Simulation summary

bare α-quartz SiO2(0001), closed by siloxane bridges, band of the rock of CH3 bonded to N (mixed with the antisymmetric deformation of CH3 bonded to N; the highest in wavenumber of 4 such; one mode per cell) at the reacting site after the step SiMe3(NMe2) → SiMe3* + NMe2*, 1.4 nm² cell; PBEsol (remark: not checked against measurements; the product may have lower forms); infrared intensity per cell for polarization perpendicular to the surface: 21 km/mol
RuSi [Pm-3m], vacancy-assisted Co migration, occupying the Ru lattice site, associated with a missing Ru atom; optB86b-vdW on r²SCAN geometries (remark: not checked against measurements); vacancy–solute binding energy, positive for attraction: 0.21 eV
C [Fd-3m], Nb on C's site, net spin 1 μB at charge 0 and 2 μB at charge -1; HISS (remark: this method missed its lab check); trap level E_t − E_v (0/-): 4.13 eV; trap depth E_c − E_t (0/-): 1.89 eV
an interstitial O2 molecule in amorphous In-Ga-Zn oxide (In:Ga:Zn = 2:1:3), at a site beside a void where it rests at charge 0 as a triplet O2 molecule, with O bonded to Zn at 2.28 Å, and O bonded to Zn at 2.19 Å; HSE06 (relaxed in HSE06) (remark: a learned potential made the glass; not checked against measurements, and a related check on crystals missed; one site in one model); trap depth E_c − E_t (-/2-): 0.52 eV
clean Cu(111), reaction F* + BF2* → BF3 (ligand's removal by a reducing agent's fragment; following BF3 → BF2* + F*; the grafted B is bonded to two Cu of the surface), 0.88 nm² surface cell; r²SCAN+rVV10 (remark: not checked against measurements); energy change of reaction, final state = separated products: -0.85 eV; ΔE_r to the adsorbed product state, prior to desorption: -1.13 eV; desorption energy of the gaseous product: 0.28 eV
Cu(hfac)(vtms) adsorbed on Al/Cu-terminated θ-CuAl2(101), hfac: hexafluoroacetylacetonate, vtms: vinyltrimethylsilane, SiC5H12; r²SCAN+rVV10//rev-vdW-DF2 (remark: the same calculation in rev-vdW-DF2 missed its lab check; some starts fell apart, so it may be short-lived); E_ads (negative if bound): -2.47 eV; E_f relative to solid Cu and gas-phase CH4, SiH4, H2O, HF and H2 molecules: 11.56 eV
bare TiO2 anatase (101) surface, F atom (in C5HF6O2; bonded to C; one of 6 alike) of reacted hexafluoroacetylacetone (enol) (split into C5HF6O2 (on Ti) and H (on O)), θ = 0.86 nm⁻²; HSE06 ΔSCF on r²SCAN+rVV10 geometries (remark: not checked against measurements; other products may be lower); core-level F 1s binding-energy shift relative to F bonded to C in gaseous Hhfac, a mean over 6 such atoms: -1.05 eV
β-N4Si3, complex formed by P incorporated on the Si sublattice and P incorporated on the Si sublattice, total spin moment of 0 μB in the +2 charge state and 1 μB in the +1 charge state; DD-r²SCAN (remark: one charge is never the lowest (negative U); the pair isn't bound at some charges; such barriers missed their lab check, and real ones can be far lower); classical hole capture barrier at charge +1 from the configuration coordinate diagram: 0.57 eV; hole capture barrier from Marcus theory (initial charge state +1): 0.72 eV
CH2CCH2* on Si-terminated IrSi(011) (b < a < c) at a preadsorbed Si coverage of 16.5 nm⁻², surface cell area 1.57 nm²; rev-vdW-DF2 (remark: the surface itself rearranges); q_Bader(ads): -1.28 e; change in work function due to adsorption: -0.28 eV; top harmonic vibrational frequency of the adsorbed species: 3091 cm-1
F-terminated monoclinic HfO2(001) (7.6 bridging F/nm²), B atom (bonded to 3 F, and to O of the surface) of intact adsorbed BF3, θ = 0.95 nm⁻²; r²SCAN ΔSCF on r²SCAN+rVV10 geometries (remark: its lab check passed, but had no case like this; one of several forms of this termination; the surface is metastable, as it has a lower form); B 1s core-level binding energy (CLBE, from the surface's pre-adsorption vacuum level, aligned to one measured peak): 200.20 eV
GaN, complex formed by Ca incorporated on the Ga sublattice and the F interstitial, ground-state structure at each charge state q; HSE06 (remark: not checked against measurements); Ω_rel for q = -1 with E_F at the valence-band maximum: 18.0 Å^3; trace of the relaxation volume tensor for q = -1, E_F at the CBM: 11.9 Å^3; rate of change of the formation energy with equibiaxial tensile strain in (001), charge -1, Fermi level at the top of the valence band: -354 meV/%; rate of change of the formation energy with uniaxial-stress tensile strain along [100], q = -1, Fermi energy at the valence band edge, lowest value over orientations: -135 meV/%; max. dE_f/dε over orientations (uniaxial stress ∥ [100], tensile ε > 0, q = -1, E_F = E_VBM): -108 meV/%
amorphous phase of In-Ga-Zn-O with 2:3:1 cation stoichiometry, Ga atom (bonded to 5 O; to 4 O without the defect; 2.49 Å from the defect) at interstitial H (charge -1; as a hydroxyl; nearest metals In at 2.3 Å, Ga at 2.5 Å, Ga at 2.6 Å, Ga at 2.7 Å and Zn at 3.0 Å); r2SCAN (remark: such values missed their lab check; a learned potential made the glass; metals trap two of the electrons, and in HSE06 such forms are almost never as stable as charge +1; includes a lasting rearrangement of the glass); NQCC C_Q for Ga-71: -8.3 MHz; EFG asymmetry parameter η: 0.60
the aqueous cleavage of the Si-N bond of SiH(NH2)2-NHSiH3 (a cluster model of hydrogen-rich nitride or polysilazane) by water (helped by H3PO4), 3 further explicit waters, etchant at 1 mol/L, associative path; PBE0-D3(BJ)/SMD//B3LYP-D4 (remark: this method missed its lab check; the change with temperature is unreliable; probably overstates the barrier, as another protonated group would leave first; another of the molecules may react from a side branch more easily; ωB97M-V's Si-N barriers are far below those from measured etch rates); log₁₀(k_TST/s⁻¹) per bond (80 °C, [etchant] = 1 M): 5.4; log₁₀(k_TST/s⁻¹) per bond (160 °C, [etchant] = 1 M): 6.5
Si3N4 with an overlayer of SiO2, N atom (bonded to 1 N at 1.49 Å, 2 Si at 1.81 to 1.88 Å and 1 Al at 1.97 Å; bonded to the added Al; 2.7 Å into the amorphous Si3N4 from the interface) at a Si dangling bond (backed by three N) with Al in place of the Si (charge +2; 1.4 Å into the amorphous Si3N4 from the interface) in a stack; HSE06 ΔSCF (remark: atoms' shifts narrowly missed their lab check; one small model of the interface; atoms move off their sites); N 1s binding energy shift with respect to the same atom without the defect: 3.85 eV
4H-SiC [P63mc], C on Si's site next to a vacancy of Si, on the hexagonal site of Si and the hexagonal site of Si, net spin 1 μB at charge +1 and 0 μB at charge 0; r2SCAN (remark: the same atoms are lower as another defect; may be a broken-symmetry spin state; the spin is unsure); mass-weighted atomic displacement between the relaxed +1 and 0 charge states: 0.96 amu^½ Å; maximum atomic displacement between charge states +1 and 0: 0.15 Å
O-covered Mo(110) (2×1, 0.5 ML, threefold hollows), band of the wag of NH2 bonded to Mo and N (one mode per cell) at the reacting site after the step N2H4 → NHNH2* + H* (N2H4 dissociates at a bond to H), cell area 1.1 nm²; rev-vdW-DF2 (remark: such values missed their lab check in r2SCAN+rVV10; the product may have lower forms); ν̃_harm: 1074 cm-1
Bi2 cluster adsorbed on monolayer MoTe2, lowest-energy structure found, unreacted with the surface; PBEsol (remark: the same calculation in r2SCAN+rVV10 missed its lab check); cluster binding energy per atom vs. separated adatoms on the surface (positive = bound): 1.24 eV; energy required to detach a single atom from the cluster onto the bare surface as an isolated adatom: 2.48 eV; cluster binding energy per atom with respect to atoms in vacuum (> 0 if bound): 1.70 eV
NV [P-6m2], vacancy-assisted Cd migration, occupying the V lattice site, associated with a missing V atom; PBEsol on r²SCAN geometries (remark: not checked against measurements; a structure wasn't relaxed in its final electronic state; activation energies built on it missed their lab check); in-plane migration barrier, (001) plane: 2.81 eV; E_m (3D), upper bound: 3.09 eV; highest transition-state energy among the impurity hops, referenced to the ground-state impurity–vacancy complex: 1.43 eV
(-111)-oriented monoclinic ZrO2 after surface hydroxylation (4.5 × 10¹⁴ OH/cm² in bridging sites), C atom (bonded to H, 2 C and Ru; one of 4 alike) of intact adsorbed tricarbonyl(1,3-cyclohexadiene)ruthenium, θ = 0.75 nm⁻²; r²SCAN ΔSCF on r²SCAN+rVV10 geometries (remark: its lab check passed, but had no case like this); C 1s core-level binding energy (CLBE, from the surface's pre-adsorption vacuum level, aligned to one measured peak): 289.69 eV
amorphous InGaZn4O7 with an amorphous HfO2 overlayer, O atom (bonded to 2 Zn at 2.06 to 2.20 Å, 1 In at 2.14 Å and 1 Hf at 2.16 Å; 3.1 Å from the defect's centre; 1.0 Å into the amorphous InGaZn4O7 from the interface) at an O vacancy (charge +2; 0.6 Å into the amorphous InGaZn4O7 from the interface) in a stack; PBEsol ΔSCF on HSE06 geometries (remark: atoms' shifts narrowly missed their lab check; one small model of the interface; includes a wider rearrangement of the stack); oxygen 1s binding energy minus its average over the interior of the amorphous InGaZn4O7 lacking the defect: -0.44 eV; initial-state contribution to the O 1s core-level shift relative to the mean line position inside defect-free amorphous InGaZn4O7: -0.40 eV; final-state contribution to the O 1s core-level shift relative to the mean line inside defect-free amorphous InGaZn4O7: -0.04 eV
cubic BN, Cu incorporated on the B sublattice, total spin moment of 1 μB in the -1 charge state and 0 μB in the -2 charge state; DD-r²SCAN (remark: such values missed their lab check); E(q = -1, R_eq of q = -2) − E(q = -1, R_eq of q = -1): 0.45 eV; S_HR in charge state -1, from the geometry of charge state -2: 3.6; effective phonon energy ħΩ in charge state -1, along the -1/-2 configuration coordinate: 112 meV; E(q = -2, R_eq of q = -1) − E(q = -2, R_eq of q = -2): 0.45 eV; S_HR in charge state -2, from the geometry of charge state -1: 3.6; effective phonon energy ħΩ in charge state -2, along the -1/-2 configuration coordinate: 112 meV
H2O2-driven aqueous oxidation of the Si-C bond of the cluster Si(OH)F2-CH2SiH3, modelling SiC or SiCO, extra explicit H2O: 3, etchant: 1 mol/L, reaction type: multistep oxidation; PBE0-D3(BJ)/SMD//B3LYP-D4 (remark: this method missed its lab check); free energy of the pre-reaction complex with respect to the isolated reactants at 25 °C: 17.9 kJ/mol; relative Gibbs energy of the intermediate adduct (25 °C, separated reactants taken as zero): 58.9 kJ/mol; ΔG(TS2) relative to separated reactants at 25 °C, C–O forms, Si–C breaks, O–O breaks and H transfers: 118.8 kJ/mol; ΔG of the product complex vs. separated reactants (25 °C): -296.2 kJ/mol
O vacancy near the HfO2/SiO2/Si0.5Ge0.5(001) interface (Si0.5Ge0.5 strained to Si), 0.3 Å into the Si0.5Ge0.5 from interface 1, the upper (001) face of Si0.5Ge0.5 against SiO2, total charge 0, reaction: Si-Si + H2O → Si-OH + H-Si; r²SCAN + transition-state theory with a kT/h prefactor (remark: one path at one site in one model; not checked against measurements); base-10 logarithm of the zero-point-corrected forward rate in s⁻¹ at 125 °C: -25.3; base-10 logarithm of the zero-point-corrected forward rate in s⁻¹ at 400 °C: -9.5; log10 of the ZPE-corrected reverse rate constant in s⁻¹ at 125 °C: -6.7; log10 of the ZPE-corrected reverse rate constant in s⁻¹ at 400 °C: 1.6
rhombohedral LaAlO3 [R-3c], N on O's site next to interstitial H, in its lowest form at each charge; HSE06 (remark: rough, as the host's stress is far from linear; the pair may not be bound; not checked against measurements); linear pressure coefficient of ε(0/-2) − E_VBM: 14 meV/GPa; pressure derivative of the (0/-2) level depth below the conduction-band minimum: -23 meV/GPa
NbF5(ads) → NbF4(ads) + F(ads) on NbSi2(10-12) (Si termination, I precoverage 5.2 nm⁻²), surface cell area 1.53 nm²; rev-vdW-DF2 (remark: this method missed its lab check on clean surfaces' barriers; any barrier to entering the layer is left out; the saddle is mainly another motion than the bond's breaking); transition-state level on the energy profile, with the gas-phase reactant as zero: -0.16 eV
Sb substituting for one Al atom at a depth of 2.1 Å in Al/Ru-terminated RuAl(110); rev-vdW-DF2 (remark: this method missed its lab check on pure metals); substitutional incorporation energy (Sb source: gaseous SbH3 minus 3/2 H2, Al sink: crystalline Al): -0.34 eV; segregation energy relative to the equivalent site 4.2 Å below the surface (negative if this site is favored): 0.02 eV
Co [Fm-3m], (243) facet, stepped surface with (111) terraces, unreconstructed; LDA on rescaled PBEsol geometries (remark: not checked against measurements); specific surface energy: 3.10 J/m^2; vs experiment: Co (Fm-3m): mean surface energy = 2.282 J/m² (high temperature, near melting point)
perovskite-phase SrHfO3 with Sn occupying 6 of the Hf sites in 8 formula units, one SQS supercell relaxed to zero stress, P-1 symmetry; HSE06 on r²SCAN+rVV10 geometries (remark: not checked against measurements); calculated bandgap: 4.33 eV
AlN, W incorporated on the Al sublattice, charge -1, spin 2, about Cs symmetry, nucleus: W with 4 N at 2.03 to 2.17 Å, part of the defect and with the most spin; PBEsol on HSE06 geometries (remark: transition-metal guests' couplings missed their lab check; sensitive to the k-mesh; the orbital term is left out, and may be large; the isotropic part lacks core polarization); anisotropic ¹⁸³W hyperfine coupling constant b (A∥ = a + 2b): -10.6 MHz
dissociation of adsorbed SiH3Cl into adsorbed SiH2Cl and adsorbed H on the Si-terminated (011) surface of PtSi (b < a < c setting) precovered with 5.1 F per nm², surface cell area 1.58 nm²; harmonic transition-state theory on RPBE//rev-vdW-DF2 (remark: any barrier to entering the layer is left out); log10(s_r) at 300 °C, with s_r the reactive sticking coefficient without blocking by the layer: -13.6
TiN(111), with a full layer of O in the places of the next N, one impact of a neutral 25 eV Ar atom, 0° incidence, line of flight 0.46 Å from O located 0.9 Å above the top and 1.34 Å from Ti located at the top, surface temperature 0 K, at the frame of greatest force on the projectile; RPBE on r²SCAN geometries (remark: not checked against measurements; one trajectory, not a mean); potential energy referenced to the undisturbed surface and a distant projectile: 10.33 eV
the aqueous cleavage of the Si-N bond of Si(OH)2F-NHSiH3 (a cluster model of silicon nitride) by H2F3⁻, 3 further explicit waters, etchant at 1 mol/L, associative path; PBE0-D3(BJ)/SMD//B3LYP-D4 (remark: this method missed its lab check; the change with temperature is unreliable; ωB97M-V's Si-N barriers are far below those from measured etch rates); log₁₀(k_TST/s⁻¹) per bond (80 °C, [etchant] = 1 M): 4.1